First-principles data

At the DFT-LDA level, Al<sub>2</sub>Ga<sub>3</sub>ScN<sub>6</sub> (P3m1) (remark: doubtful: it includes the strain energy of another functional's geometry) shows a ΔE<sub>f</sub> of -1.29 eV atom⁻¹.

At the GGA-PBEsol level, Bi<sub>4</sub>K<sub>2</sub>S<sub>7</sub> (C2/c) shows a ΔE<sub>f</sub> of -0.59 eV atom⁻¹.

At the PET-MAD-S 1.6 (machine-learned potential) level, Ge<sub>5</sub>S<sub>4</sub>Se (Immm) shows a ΔE<sub>f</sub> of -0.16 eV atom⁻¹.

According to r²SCAN, Zn<sub>3</sub>MgO<sub>4</sub> (R-3m) has a ΔE<sub>f</sub> of -1.89 eV atom⁻¹.